Computed values

Task: estimate the HSE06 on r²SCAN geometries result for a Zn atom (bonded to 4 O; 2.53 Å from the defect) at interstitial H (charge +1; as a hydroxyl; nearest metals Zn at 2.5 Å, Zn at 2.5 Å, Zn at 2.5 Å, Zn at 2.9 Å and Ga at 2.9 Å) in amorphous Ga-Zn oxide (Ga:Zn = 1:2) (remark: such values missed their lab check; a learned potential made the glass).
Answer: ⁶⁷Zn C_Q 27.1 MHz

Q: What does r²SCAN give for a Zn atom (bonded to 4 O; 3.61 Å from the defect) at an O vacancy holding one H (charge -1; as H on metal; the missing O was bonded to 2 In and 2 Ga; nearest metals Ga at 1.8 Å, Ga at 2.2 Å, In at 2.3 Å, In at 2.3 Å and Ga at 3.4 Å) in amorphous mixed oxide of indium, gallium and zinc in the atomic proportions 4:1:1 (remark: such values missed their lab check; a learned potential made the glass; the structure isn't a minimum in HSE06; it may ionize in a larger cell; metals trap two of the electrons, and in HSE06 such forms are almost never as stable as charge +1; the sign means little, as η is near 1)?
A: The ⁶⁷Zn C_Q is -20.0 MHz and the ηQ is 0.93.

Q: What does HSE06 on r²SCAN geometries give for a Zn atom (bonded to 4 O at 1.96 to 2.07 Å) in amorphous InGaZnO4 (defect-free, melt-quenched sample 7) (remark: such values missed their lab check; a learned potential made the glass)?
A: The ⁶⁷Zn C_Q is 23.8 MHz.

Q: What does r²SCAN give for a Zn atom (bonded to 4 O; 3.93 Å from the defect) at interstitial H (charge -1; as a hydroxyl; nearest metals Ga at 2.3 Å, Zn at 2.4 Å, Zn at 2.5 Å, Zn at 2.5 Å and In at 3.1 Å) in amorphous mixed oxide of indium, gallium and zinc in the atomic proportions 1:1:2 (remark: such values missed their lab check; a learned potential made the glass; it may ionize in a larger cell; metals trap two of the electrons, and in HSE06 such forms are almost never as stable as charge +1)?
A: The ⁶⁷Zn C_Q is 21.8 MHz and the ηQ is 0.19.

Q: What does LAK on r²SCAN geometries give for a Zn atom (bonded to 4 O; 2.37 Å from the defect) at interstitial H (charge +1; as a hydroxyl; nearest metals Zn at 2.4 Å, Zn at 2.4 Å, Zn at 2.5 Å, Zn at 2.7 Å and Zn at 2.8 Å) in amorphous mixed oxide of indium, gallium and zinc in the atomic proportions 1:1:4 (remark: such values missed their lab check; a learned potential made the glass)?
A: The ⁶⁷Zn C_Q is -27.7 MHz.

Task: estimate the HSE06 on r²SCAN geometries result for a Zn atom (bonded to 4 O at 1.93 to 2.05 Å) in amorphous mixed oxide of indium, gallium and zinc in the atomic proportions 2:1:2 (defect-free, melt-quenched sample 4) (remark: such values missed their lab check; a learned potential made the glass; the sign means little, as η is near 1).
Answer: ⁶⁷Zn C_Q 17.8 MHz

Q: What does r²SCAN give for a Zn atom (bonded to 4 O; 2.65 Å from the defect) at interstitial H (charge -1; as a hydroxyl; nearest metals Zn at 2.5 Å, Ga at 2.6 Å, Zn at 2.6 Å, Zn at 2.6 Å and In at 2.7 Å) in amorphous In-Ga-Zn oxide (In:Ga:Zn = 3:1:2) (remark: such values missed their lab check; a learned potential made the glass; it may ionize in a larger cell; metals trap two of the electrons, and in HSE06 such forms are almost never as stable as charge +1; includes a lasting rearrangement of the glass)?
A: The ⁶⁷Zn C_Q is 14.3 MHz and the ηQ is 0.42.

Q: What does HSE06 on r²SCAN geometries give for a Zn atom (with a share of the trapped electrons; neighbours O at 1.92, 2.03 and 2.11 Å; nearest metal In at 2.56 Å; 1.76 Å from the defect) at an O vacancy holding one H (charge -1; as H on metal; the missing O was bonded to 2 In and 2 Zn; nearest metals Zn at 1.8 Å, In at 2.0 Å, Zn at 2.3 Å, In at 2.7 Å and In at 3.7 Å) in amorphous mixed oxide of indium, gallium and zinc in the atomic proportions 5:1:6 (remark: such values missed their lab check; a learned potential made the glass; it may ionize in a larger cell; metals trap two of the electrons, and in HSE06 such forms are almost never as stable as charge +1)?
A: The ⁶⁷Zn C_Q is -19.7 MHz and the ηQ is 0.69.